Simulation summary

## trigonal PtPdNi$_{2}$Si$_{2}$ in P3m1
PET-OMat-S (machine-learned potential) results
formation energy per atom: -0.47 eV per atom

## tetragonal WGeSi in P4/mmm
vdW-DF2 results
formation energy per atom: 0.31 eV per atom

## Mg3Rh3In in R-3m
r2SCAN results
formation energy per atom: -0.52 eV per atom

## cubic ScIrCu$_{6}$ in Fm-3m
PBEsol results
formation energy per atom: -0.02 eV per atom

## tetragonal NaCd$_{2}$GaS$_{4}$ in I-42m
r2SCAN+D3(BJ) results
formation energy per atom: -1.02 eV per atom

## tetragonal BaRu$_{2}$P$_{2}$ in I4/mmm
PBEsol results
formation energy per atom: -0.99 eV per atom

## Na2PdS2 in Cmc21
PBEsol results
formation energy per atom: -0.87 eV per atom

## SiP in P-3m1
MACE-MPA-0+D3(BJ) (machine-learned potential) results
formation energy per atom: -0.17 eV per atom
measured: SiP (Cmc21): formation enthalpy -61.9 kJ/mol, or -0.321 eV/atom (298 K)

## tetragonal ZrTi$_{5}$C$_{6}$ in P4/mmm
WC results
remark: doubtful: it includes the strain energy of another functional's geometry
formation energy per atom: -0.93 eV per atom

## tetragonal ScAu$_{2}$Sb in P4/mmm
HSE06 results
remark: doubtful: it includes the strain energy of another functional's geometry
formation energy per atom: -0.54 eV per atom

## PdPt5 in C2/m
PBEsol results
formation energy per atom: -0.02 eV per atom

## tetragonal ordered Ti$_{3}$ZnAl$_{0.5}$In$_{1.5}$ in I4mm
PBEsol results
formation energy per atom: -0.24 eV per atom

## hexagonal WCu in P6$_{3}$/mmc
PBEsol results
formation energy per atom: 1.17 eV per atom

## CoNi4Al5 in P4/mmm
PET-OMat-S (machine-learned potential) results
formation energy per atom: -0.64 eV per atom

## monoclinic ordered Cs$_{0.25}$Rb$_{0.25}$Li$_{0.5}$Br$_{0.25}$Cl$_{0.75}$ in Cm
HSE06 results
formation energy per atom: -1.97 eV per atom

## monoclinic Ga$_{6}$Se$_{5}$S in Cm
r2SCAN+rVV10 results
remark: doubtful: it includes the strain energy of another functional's geometry
formation energy per atom: -0.69 eV per atom

## cubic TiMnRhSi in F-43m
RPA@r2SCAN results
formation energy per atom: -0.73 eV per atom

## tetragonal PdAg$_{8}$ in I4/mmm
MACE-MPA-0 (machine-learned potential) results
formation energy per atom: -0.03 eV per atom

## tetragonal La$_{2}$IrGaSb in P4/mmm
MACE-MPA-0 (machine-learned potential) results
formation energy per atom: -0.77 eV per atom

## trigonal BaZnBiH in P3m1
HSE06 results
formation energy per atom: -0.68 eV per atom

## triclinic ordered LiSrBr$_{0.5}$Cl$_{2.5}$ in P1
r2SCAN results
formation energy per atom: -2.45 eV per atom

## trigonal ordered In$_{0.5}$Al$_{1.5}$NP in P3m1
HSE06 results
formation energy per atom: -0.44 eV per atom

## orthorhombic Ba$_{6}$ZrTe$_{3}$Se$_{5}$ in Fmm2
SG4 results
formation energy per atom: -1.71 eV per atom

## trigonal In$_{3}$GaAl$_{2}$N$_{6}$ in P3m1
PBEsol results
formation energy per atom: -0.48 eV per atom

## tetragonal CuGa$_{3}$As$_{2}$Te$_{2}$ in P-4m2
r2SCAN+rVV10 results
formation energy per atom: -0.36 eV per atom

## monoclinic ordered Si$_{0.5}$Ge$_{0.5}$S$_{2}$ in P2$_{1}$
HSE06+D3(BJ) results
formation energy per atom: -0.68 eV per atom

## tetragonal SrScAg$_{2}$ in P4/mmm
HSE06 results
remark: doubtful: it includes the strain energy of another functional's geometry
formation energy per atom: -0.19 eV per atom

## monoclinic K$_{2}$SnPbF$_{6}$ in Pm
PBEsol results
formation energy per atom: -2.47 eV per atom

## monoclinic VNb$_{2}$N$_{3}$ in Cm
revTPSS results
remark: doubtful: it includes the strain energy of another functional's geometry
formation energy per atom: -1.20 eV per atom

## orthorhombic ordered Rb$_{0.5}$K$_{0.5}$Sr$_{0.75}$Ca$_{0.25}$Sb in Fmm2
vdW-DF-cx results
remark: doubtful: it includes the strain energy of another functional's geometry
formation energy per atom: -0.80 eV per atom

## Zn6SSe2Te3 in P3m1
WC results
remark: doubtful: it includes the strain energy of another functional's geometry
formation energy per atom: -0.40 eV per atom

## rhombohedral Ba$_{3}$Mg$_{3}$SbAs$_{2}$H$_{3}$ in R3
r2SCAN results
formation energy per atom: -0.97 eV per atom